Simulation summary

Formula & Symmetry & Method & N(E) within ~0.4 eV of E_F [states/eV per atom] \\
\hline
Al6Cu3IrRu4 & #38 & optB88-vdW & 0.470 \\